{"formula": "V₁₂Cu₃Ga₄AlN₄(213̄1) surface", "sg": "No. 146", "xc": "DFT (r2SCAN)", "specific surface energy [J/m^2]": 2.65}